When an O atom (bonded to 3 In; 2.54 Å from the defect) at an O vacancy holding one H (charge -1; as H on metal; the missing O was bonded to 4 In; nearest metals Ga at 1.6 Å, In at 2.2 Å, In at 2.3 Å, In at 2.6 Å and In at 3.7 Å) in amorphous oxide of In and Ga in the atomic ratio 3:1 is calculated with r²SCAN (remark: such values missed their lab check; a learned potential made the glass; it may ionize in a larger cell; metals trap two of the electrons, and in HSE06 such forms are almost never as stable as charge +1), the ¹⁷O QCC (C_Q) is 4.87 MHz and the quadrupolar asymmetry parameter ηQ is 0.27.
We ran HSE06 on r2SCAN geometries on an O atom (bonded to 1 Ga and 2 Zn; 3.16 Å from the defect) at an O vacancy (charge 0; the missing O was bonded to 1 Ga and 3 Zn; nearest metals Zn at 2.1 Å, Zn at 2.1 Å, Zn at 2.5 Å, Ga at 2.6 Å and Ga at 3.1 Å) in amorphous In-Ga-Zn oxide (In:Ga:Zn = 1:3:6) (remark: such values missed their lab check; a learned potential made the glass) and found that its ¹⁷O QCC (C_Q) is 5.99 MHz.